| formula | symmetry | case | theory | remark | result |
|---|---|---|---|---|---|
| zircon-type HfSiO4 | - | Cd substitutional on Si | r2SCAN with HSE06 band edges | an unsure finite-size correction; may be too deep; the host's gap may be too narrow | charge-state transition level (2-/4-) referenced to the VBM 6.48 eV; charge-state transition level (2-/4-) under the CBM 0.77 eV |
| Si-rich hydrogenated amorphous silicon nitride (a-SiN:H, 13 at.% H, Si52N56H16 supercell) | - | reaction Si-H + HBr → Si-Br + H2 of one molecule with one Si-H bond, at one 1.49 Å bond picked as typical, with the attacked Si bonded to 2 H and 2 N, and the leaving H to 1 Si, with the molecule beside it, before it reacts | r2SCAN+rVV10 | the glass is a bond-switching model | distance between the attacked Si and the leaving H 1.48 Å; distance between the attacked Si and the Br of the molecule 2.92 Å; separation of the migrating hydrogen from the molecule-derived bromine 1.49 Å; interatomic distance from the departing H to the transferring H 2.17 Å |
| Sb_Si substitution at a Si dangling bond backed by two C and one N, near the interface of nitridated SiO2 on 4H-SiC(11-20) | - | 0.7 Å into the 4H-SiC from interface 1 | r²SCAN | one site in one model; shallow levels aren't counted | most stable charge state from the VBM to the CBM of 4H-SiC 0.00 e |
| NbAl3 | I4/mmm | Ga on Nb's site, rich limits set by the pure elements or spontaneous vacancies, ignoring other compounds | RPBE on r2SCAN geometries | not checked against measurements | solution energy of Ga under Nb-rich conditions, relative to bulk Ga 3.23 eV; solution energy of Ga under Al-rich conditions, relative to bulk Ga 1.56 eV |
| amorphous In-Ga-Zn oxide (In:Ga:Zn = 1:1:2) | - | O atom (neighbours Zn at 1.98 Å (which has 5 O), Zn at 2.03 Å (3 O), Ga at 2.05 Å (5 O), In at 2.09 Å (4 O); 2.38 Å from the defect) at an O vacancy with one H 4.7 Å away (charge 0; as H on metal; the missing O was bonded to 1 In and 2 Zn; the metals nearest to the vacant site are In at 1.6 Å, Zn at 2.2 Å, Zn at 2.4 Å, Zn at 3.1 Å and Ga at 3.4 Å) | r²SCAN | a learned potential made the glass; it may ionize in a larger cell; this form is never the stable one in HSE06 | local s spin magnetization inside the PAW sphere 0.005 electrons; atomic p spin population (PAW sphere) 0.080 electrons |
| Ga3AlP4 | P-43m | interstitial Na, an ordered alloy | r²SCAN | - | Bader charge on Na for defect charge state q = +1 0.79 e |
| Ge(111), with one H on each top Ge atom, after adsorbing 0.8 O per nm² | - | 1.25 nm² cell | RPBE//r2SCAN+rVV10 | r2SCAN+rVV10 missed its lab check on level shifts | E_vac(modified) − E_vac(unmodified), each relative to the potential deep in the slab 0.06 eV |
| P-4m2 phase of GaAlAs2 in which silicon substitutes for 6.25% of the arsenic atoms (1.4×10²¹ dopants per cm³) | - | long-range-ordered alloy, regularly spaced neutral dopants, constrained to the pristine r2SCAN cell, no SO coupling | HSE06 on r2SCAN geometries | this method missed its lab check | ΔE_BM (pristine host, rigid-band model, equal hole density) 0.389 eV; hole optical mass from rigid-band filling of the pure host to the same carrier concentration 0.494 m_e; unscreened plasma energy of the undoped host in the rigid-band approximation at the same hole concentration 1.95 eV |
| non-crystalline In–Ga–Zn oxide with [In]:[Ga]:[Zn] = 2:3:1 | - | O atom (of a hydroxyl; neighbours Ga at 1.91 Å (which has 5 O), In at 2.37 Å (6 O); H at 0.974 Å; 0.97 Å from the defect) at interstitial H (charge +1; as a hydroxyl; nearest metals Ga at 2.3 Å, Ga at 2.6 Å, In at 2.6 Å, In at 3.0 Å and Ga at 3.0 Å) | r²SCAN | such values missed their lab check; a learned potential made the glass; the sign means little, as η is near 1 | ¹⁷O quadrupolar coupling constant C_Q 6.19 MHz; quadrupolar asymmetry parameter η_Q 0.85 |
| Si(100)-(2×1), with one OH and one H on each dimer, and every OH on the same side of the row | - | band of the Hf-O stretch of O bonded to Hf and Si (mixed with the motion of the slab's own bonds; Si-O stretch of O bonded to Hf and Si; one mode per cell) at the reacting site before the step O-H* + O-HfCl3* → (O)2HfCl2* + HCl (earlier: HfCl4 binds at O-H and loses Cl as HCl), 1.2 nm² cell | GGA-PBEsol | - | harmonic frequency 484 1/cm |
| CuAu-I ordered InGaAs2 | P-4m2 | Pt on Ga's site, In and Ga in alternate (001) planes (the real alloy is mostly random), charge -1, atom: As with 1 Ga at 2.43 Å, 1 Pt at 2.43 Å and 2 In at 2.64 Å, 2.4 Å from the defect | HSE06 ΔSCF on r2SCAN geometries | such values missed their lab check; one k-point can split like atoms by about 0.3 eV | As 3d binding energy shift with respect to the pristine bulk -0.31 eV |
| 3C-SiC | F-43m | interstitial Si, 3C polytype, charge +3, spin 1/2, about C3v symmetry, nucleus: C with 5 Si at 1.82 to 2.02 Å, 1.82 Å from the atom with the most spin | HSE | the cell is far too small for this state | ¹³C hyperfine tensor eigenvalue with the smallest absolute value 63.5 MHz; ¹³C hyperfine principal value A_2 (intermediate in magnitude) 63.5 MHz; largest-magnitude principal component of the carbon-13 HFC tensor 64.0 MHz; core-polarization contribution to the ¹³C isotropic hyperfine coupling constant 1.94 MHz |